First-principles data

compound	case	method	remark	⟨Z*_aa⟩ of Sn [e]	avg. Sn Born effective charge (BEC, bb component) [e]	mean Sn Born charge Z* parallel to the c axis [e]	⟨Z*_aa⟩ of O [e]	avg. O Born effective charge (BEC, bb component) [e]	mean O Born charge Z* parallel to the c axis [e]
perovskite (SrTiO₃)_8 containing 1 substitutional Sn at Ti positions	stress-free, space group R3, pseudocubic axes a ≤ b ≤ c	PBEsol on r2SCAN+rVV10 geometries	not checked against measurements	5.09	5.09	5.09	-3.04	-3.04	-3.04